Calculated properties

Formula	Case	Theory	Remark	Nuclear quadrupole coupling constant C_Q of ¹⁷O [MHz]
InGaZnO4 (amorphous, low density, 4.75 g/cm³)	O atom (bonded to 2 In and 2 Zn; 2.66 Å from the defect) at an O vacancy (charge +2; the missing O was bonded to 3 In and 1 Ga; nearest metals In at 2.0 Å, Ga at 2.2 Å, In at 2.4 Å, In at 2.8 Å and Zn at 3.5 Å)	LAK on r2SCAN geometries	such values missed their lab check; a learned potential made the glass	-3.81